DFT results

Task: estimate the MACE-MPA-0 (machine-learned potential) result for SiTiV (P4/nmm, No. 129) (under uniaxial strain of +1% in the [100] direction).
Answer: E$_{strain}$ 0.017 meV atom⁻¹ and stress along the uniaxial loading direction (positive for tension) 0.075 GPa

Task: estimate the HSE06 result for CdSbP (C2) (+1.5% uniaxial strain along [100]) (remark: without LO-TO splitting).
Answer: highest-frequency Γ mode without LO–TO splitting 436 1/cm